Calculated properties

| compound | space group | theory | largest longitudinal piezoelectric voltage coefficient [mV m/N] | largest coupling of a longitudinal thickness vibration [%] | largest coupling of a shear thickness vibration [%] | largest harvesting figure e31,f²/ε [GPa] |
|---|---|---|---|---|---|---|
| KFeO2 | Pna21 | r2SCAN+U, with HSE06's ε∞ | 138.3 | 1.9 | 6.3 | 4.5 |
| Bi2FeGaO6 | P1 | r2SCAN+U, with HSE06's ε∞ | 164.7 | 25.2 | 37.9 | 26.8 |
| trigonal NaCrSe2O6 | P3 | r2SCAN+U, with HSE06's ε∞ | 119.1 | 7.2 | 8.3 | 1.1 |